Computed values

Q: What does r²SCAN give for CrSc<sub>3</sub>C<sub>4</sub> (Immm, orthorhombic)?
A: The crystal density is 4.22 g/cm3, the energy relative to competing phases is -32 meV/atom, the atomisation energy per atom is 6.31 eV atom⁻¹ and the DOS(E<sub>F</sub>) is 0.07 per eV per atom.

Q: What does r²SCAN give for NiMn<sub>4</sub>Si<sub>5</sub> (P2<sub>1</sub>2<sub>1</sub>2<sub>1</sub>, orthorhombic)?
A: The crystal density is 5.99 g/cm3, the energy relative to competing phases is 20 meV/atom, the atomisation energy per atom is 4.44 eV atom⁻¹ and the DOS(E<sub>F</sub>) is 0.33 per eV per atom.

Q: What does r2SCAN+rVV10 give for BiNbSb2Te6 (P-3m1)?
A: The crystal density is 6.96 g/cm3, the energy relative to competing phases is 148 meV/atom, the atomisation energy per atom is 3.14 eV atom⁻¹ and the DOS(E<sub>F</sub>) is 0.52 per eV per atom.

Task: estimate the r²SCAN result for In<sub>2</sub>C (I-4m2, tetragonal).
Answer: crystal density 5.61 g/cm3, energy relative to competing phases 819 meV/atom, atomisation energy per atom 3.32 eV atom⁻¹ and DOS(E<sub>F</sub>) 0.20 per eV per atom

Task: estimate the r²SCAN result for Cu<sub>2</sub>Ti (I4/mmm, tetragonal).
Answer: crystal density 7.35 g/cm3, atomisation energy per atom 4.27 eV atom⁻¹ and DOS(E<sub>F</sub>) 0.304 per eV per atom

Q: What does r²SCAN give for WBa<sub>3</sub>P<sub>4</sub> (Pnma, orthorhombic)?
A: The crystal density is 5.06 g/cm3 and the atomisation energy per atom is 4.55 eV atom⁻¹.

Q: What does r²SCAN give for Ca<sub>7</sub>B<sub>2</sub> (Fmm2, orthorhombic)?
A: The crystal density is 1.63 g/cm3, the energy relative to competing phases is 35 meV/atom, the atomisation energy per atom is 3.09 eV atom⁻¹ and the DOS(E<sub>F</sub>) is 0.57 per eV per atom.

Task: estimate the r²SCAN result for GaPt<sub>3</sub> (P1, triclinic) (no spin).
Answer: crystal density 17.86 g/cm3, atomisation energy per atom 5.33 eV atom⁻¹ and DOS(E<sub>F</sub>) 0.546 per eV per atom

Task: estimate the r2SCAN+rVV10 result for InSbO<sub>3</sub> (P2<sub>1</sub>, monoclinic).
Answer: crystal density 6.29 g/cm3, energy relative to competing phases 6 meV/atom and atomisation energy per atom 4.47 eV atom⁻¹

Task: estimate the r²SCAN result for GaLaSr<sub>2</sub>S<sub>5</sub> (Pna2<sub>1</sub>, orthorhombic).
Answer: crystal density 4.10 g/cm3, energy relative to competing phases 54 meV/atom and atomisation energy per atom 4.80 eV atom⁻¹

Task: estimate the r2SCAN+rVV10 result for ZrAs<sub>2</sub>O<sub>5</sub> (P-1, triclinic).
Answer: crystal density 4.71 g/cm3, energy relative to competing phases 43 meV/atom and atomisation energy per atom 5.49 eV atom⁻¹

Q: What does r²SCAN give for Al<sub>2</sub>O<sub>8</sub>P<sub>2</sub> (C2/c, monoclinic)?
A: The crystal density is 2.78 g/cm3, the energy relative to competing phases is 88 meV/atom and the atomisation energy per atom is 5.83 eV atom⁻¹.
Measurements on Al2O8P2 (berlinite, P3121) find a density of 2.64 g/cm³ (natural crystal).

Q: What does r²SCAN give for AlGaLa (P3m1, trigonal)?
A: The crystal density is 5.26 g/cm3, the energy relative to competing phases is 28 meV/atom, the atomisation energy per atom is 4.12 eV atom⁻¹ and the DOS(E<sub>F</sub>) is 0.52 per eV per atom.

Q: What does r2SCAN+U give for OsCrSr<sub>2</sub>O<sub>6</sub> (P2<sub>1</sub>/m, monoclinic)?
A: The crystal density is 7.15 g/cm3 and the energy relative to competing phases is 28 meV/atom.

Q: What does r2SCAN+rVV10 give for GeIr<sub>2</sub>O<sub>7</sub> (P2/m, monoclinic)?
A: The crystal density is 9.30 g/cm3, the energy relative to competing phases is 156 meV/atom, the atomisation energy per atom is 4.93 eV atom⁻¹ and the DOS(E<sub>F</sub>) is 0.07 per eV per atom.

Q: What does r²SCAN give for In<sub>8</sub>C (P-3m1, trigonal)?
A: The crystal density is 6.97 g/cm3, the atomisation energy per atom is 2.81 eV atom⁻¹ and the DOS(E<sub>F</sub>) is 0.37 per eV per atom.

Task: estimate the r²SCAN result for HfTi2N4 (C2/c).
Answer: crystal density 6.81 g/cm3, energy relative to competing phases 81 meV/atom and atomisation energy per atom 6.66 eV atom⁻¹

Q: What does r²SCAN give for BaLaSbO5 (P-1)?
A: The crystal density is 6.08 g/cm3, the energy relative to competing phases is 114 meV/atom and the atomisation energy per atom is 5.49 eV atom⁻¹.

Q: What does r2SCAN+U give for Cu2FeF6 (P21212)?
A: The crystal density is 4.70 g/cm3 and the energy relative to competing phases is 21 meV/atom.

Task: estimate the r2SCAN+rVV10 result for CO (P213).
Answer: crystal density 1.16 g/cm3 and atomisation energy per atom 5.63 eV atom⁻¹
In experiments on it, the density is 1.05 g/cm³ (solid, corrected to 0 K).

Q: What does r2SCAN+rVV10 give for C<sub>69</sub>N<sub>4</sub> (R3, rhombohedral)?
A: The crystal density is 2.31 g/cm3, the energy relative to competing phases is 51 meV/atom and the atomisation energy per atom is 7.50 eV atom⁻¹.

Task: estimate the r²SCAN result for NbPdZn2 (P4/mmm).
Answer: crystal density 9.19 g/cm3, energy relative to competing phases 37 meV/atom, atomisation energy per atom 3.72 eV atom⁻¹ and DOS(E<sub>F</sub>) 0.31 per eV per atom

Q: What does r2SCAN+rVV10 give for FeTe<sub>4</sub> (P2<sub>1</sub>/c, monoclinic)?
A: The crystal density is 7.10 g/cm3, the energy relative to competing phases is 83 meV/atom, the atomisation energy per atom is 2.97 eV atom⁻¹ and the DOS(E<sub>F</sub>) is 0.47 per eV per atom.

Task: estimate the r²SCAN result for Ti6Cr6SnGe5 (P-6).
Answer: crystal density 6.39 g/cm3, energy relative to competing phases 72 meV/atom, atomisation energy per atom 4.35 eV atom⁻¹ and DOS(E<sub>F</sub>) 0.44 per eV per atom